Q: What does HSE give for the (Zr_Ga + Zn_Ga) complex in monoclinic gallium(III) oxide (q = +1, S = 1/2, 4-fold and 6-fold coordinated Ga sites with mean O–Ga distances of 1.84 and 2.00 Å, approximate C1 symmetry)?
A: The total spin population on the Ga atoms is -0.02 electrons, the total spin population on the O atoms is 1.02 electrons, the total spin population on the Zn atoms is 0.00 electrons and the total spin population on the Zr atoms is 0.00 electrons.